Crystal & Space group & Case & Method & Remark & Result \\
\hline
Mg$_2$InSbO$_6$ & R3 & - & DFT-PBEsol & - & static dielectric constant 11.3 \\
Co3PdNi & R3m & - & PBEsol+DMFT & - & largest lasting moment of a d shell in the paramagnet 1.108 μB; largest instantaneous moment of a d shell 1.730 μB \\
Au7Al5 & C2/m & Tl substituting for Al (12-fold site), 1 in 15 & DFT-r2SCAN & - & density of states within about 0.4 eV of the Fermi level 0.266 states/eV per atom \\
Cu$_2$MgSnSTe$_3$ & Cm & - & DFT-PBEsol & - & volume 26.8 Å³/atom \\
TiNb & P4/nmm & (110) surface, 4.6 Å film & DFT-r2SCAN & - & work function 4.41 eV \\
Cu$_2$HgGeS$_3$Se & Cm & I replacing Se (I$_{\mathrm{Se}}$), 1 out of 4 & DFT-HSE06 & doubtful: it includes the strain energy of another functional's geometry & substitution energy 1.68 eV \\
intermetallic Fe$_5$Pt$_2$Pd$_2$Ni & P4mm & - & DFT-r2SCAN & - & lowest optical phonon at the zone centre (negative if imaginary) 47.28 cm⁻¹ \\
Pt$_2$Si (platinum silicide) & I4/mmm & Bi replacing Pt (Bi$_{\mathrm{Pt}}$), 1 out of 32 & MACE-MPA-0 (machine-learned potential) & doubtful & substitution energy 3.17 eV \\
intermetallic Zr$_5$In (010) & Cmmm & 6.8 Å slab & MACE-MPA-0 (machine-learned potential) & - & surface energy 1.54 J/m2 \\
ScTe (scandium telluride) & P6$_3$/mmc & W replacing Sc (W$_{\mathrm{Sc}}$), 25% W-doped & revTPSS & - & density of states within about 0.4 eV of the Fermi level 0.651 states/eV per atom \\
Zr$_2$Ti$_2$C$_3$ (zirconium titanium carbide) & C2/m & (001) slab, 15.8 Å slab & r²SCAN+rVV10 & - & surface energy 2.38 J/m2 \\
ZrTiAs$_2$Te$_2$ & Imm2 & - & TM & doubtful: it includes the strain energy of another functional's geometry & formation energy -0.90 eV/atom \\